Calculated properties

Task: estimate the DFT-r2SCAN result for TaNbO5 (tantalum niobium oxide) (Cc, monoclinic).
Answer: maximum thickness-shear-mode (TSM) coupling coefficient k² 37.1 %, largest thin-film piezoelectric coefficient e31,f 4.90 C m⁻² and maximum energy harvesting figure of merit 85.1 GPa